Computed values

When ordered TiIn₀.₅Al₀.₅ (No. 123) is calculated with DFT-r2SCAN, the DOS within ~0.2 eV of E_F is 0.746 states/eV per atom, the ⟨v_F⟩ is 3.389 10⁵ m/s, the orientationally averaged unscreened plasma frequency is 4.148 eV, the Drude plasma frequency for light polarized in the basal plane is 4.830 eV, the ω_p ∥ c is 2.225 eV and the ρ × λ (directional average) is 11.50 10⁻¹⁶ Ω m².
When Ca₃AgSn₂ (No. 123) is calculated with optB86b-vdW, the DOS within ~0.2 eV of E_F is 0.482 states/eV per atom.
When W2Pt (I4/mcm) is calculated with DFT-r2SCAN, the DOS within ~0.2 eV of E_F is 0.575 states/eV per atom.
We ran DFT-r2SCAN on inverse Heusler Mn₂FeGa (No. 216) (remark: doubtful) and found that its DOS within ~0.2 eV of E_F is 0.656 states/eV per atom and its degree of spin polarisation around E_F is 34.43 %.
When TiP-type ZrAs (No. 194) is calculated with HSE12, the DOS within ~0.2 eV of E_F is 0.231 states/eV per atom.
When InAu₂ZnGa (No. 156) is calculated with PBEsol+D3(BJ), the DOS within ~0.2 eV of E_F is 0.338 states/eV per atom.
We ran PBEsol+SOC on Sr₂MnO₃ (No. 71) (-1% uniaxial strain along [010]) and found that its DOS within ~0.2 eV of E_F is 0.185 states/eV per atom, its maximum local spin moment is 3.143 Bohr magnetons and its max. abs. orbital moment on a single atom is 0.024 Bohr magnetons.
We ran rSCAN on Zr₆PdSi₂ (No. 189) and found that its DOS within ~0.2 eV of E_F is 0.953 states/eV per atom.
When Mo₃Al₂Si₄ (No. 5) is calculated with vdW-DF3-opt1, the DOS within ~0.2 eV of E_F is 0.497 states/eV per atom.
We ran DFT-r2SCAN on FeGa₂Al₆ (No. 189) and found that its DOS within ~0.2 eV of E_F is 0.257 states/eV per atom, its degree of spin polarisation around E_F is 10.71 % and its maximum local spin moment is 0.745 Bohr magnetons.
When YAlH₆ (No. 166) is calculated with rSCAN, the DOS within ~0.2 eV of E_F is 0.026 states/eV per atom.
When Ni₄N (No. 221) (-2.4% biaxial strain in the (001) plane, other dimensions held) is calculated with OFR2, the DOS within ~0.2 eV of E_F is 1.475 states/eV per atom, the degree of spin polarisation around E_F is -36.85 %, the maximum local spin moment is 0.637 Bohr magnetons, the total energy per atom referenced to zero strain is 21.84 meV per atom and the average in-plane stress (tensile positive) is -15.52 GPa.
We ran DFT-HSE06 on ScTiPt₂ (No. 51) and found that its DOS within ~0.2 eV of E_F is 0.455 states/eV per atom.
We ran DFT-r2SCAN on rock-salt TiC (No. 225) (+1.5% uniaxial strain along [001]) and found that its DOS within ~0.2 eV of E_F is 0.128 states/eV per atom, its orientationally averaged unscreened plasma frequency is 3.815 eV, its Drude plasma frequency for light polarized in the basal plane is 3.807 eV, its ω_p ∥ c is 3.830 eV, its ρ × λ (directional average) is 23.27 10⁻¹⁶ Ω m² and its product of resistivity and electron mean free path in the ab plane is 23.29 10⁻¹⁶ Ω m².
When Hf2Ti2P (P-3m1) is calculated with WC (remark: doubtful: the average over energy may be far from the value at the Fermi level itself, and can even change the other way), the DOS within ~0.2 eV of E_F is 1.072 states/eV per atom.
When TaMo₃ (No. 10) is calculated with DFT-HSE06, the DOS within ~0.2 eV of E_F is 0.337 states/eV per atom and the ⟨v_F⟩ is 8.065 10⁵ m/s.
When Ta3InB (Pm-3m) (on the lattice of Zr3InB) is calculated with DFT (LDA), the DOS within ~0.2 eV of E_F is 1.246 states/eV per atom.
We ran BEEF-vdW on Ta₄NiCo (No. 97) and found that its DOS within ~0.2 eV of E_F is 0.961 states/eV per atom.
We ran TPSS on rock-salt ZrN (No. 225) (+3% uniaxial strain along [111]) and found that its DOS within ~0.2 eV of E_F is 0.333 states/eV per atom and its ⟨v_F⟩ is 9.815 10⁵ m/s.
When Mg₆Pd₂Al (No. 164) is calculated with HISS, the DOS within ~0.2 eV of E_F is 0.223 states/eV per atom.
We ran DFT-PBEsol on HfPtGa (No. 187) and found that its DOS within ~0.2 eV of E_F is 0.540 states/eV per atom and its ⟨v_F⟩ is 4.905 10⁵ m/s.
We ran DFT-PBEsol on SrSc₃Zn₂ (No. 123) and found that its DOS within ~0.2 eV of E_F is 1.356 states/eV per atom, its orientationally averaged unscreened plasma frequency is 2.783 eV, its Drude plasma frequency for light polarized in the basal plane is 3.057 eV, its ρ × λ (directional average) is 14.83 10⁻¹⁶ Ω m², its product of resistivity and electron mean free path in the ab plane is 11.98 10⁻¹⁶ Ω m² and its ρ_0λ along c is 28.33 10⁻¹⁶ Ω m².
We ran r²SCAN+D3(BJ) on V2W3C5 (Amm2) and found that its DOS within ~0.2 eV of E_F is 0.584 states/eV per atom.
When Sc3FeO (Pm-3m) (-1.5% biaxial strain in the (111) plane, other dimensions held) is calculated with DFT-PBEsol, the DOS within ~0.2 eV of E_F is 1.078 states/eV per atom, the degree of spin polarisation around E_F is 19.54 %, the maximum local spin moment is 2.066 Bohr magnetons, the total energy per atom referenced to zero strain is 5.618 meV per atom and the average in-plane stress (tensile positive) is -4.076 GPa.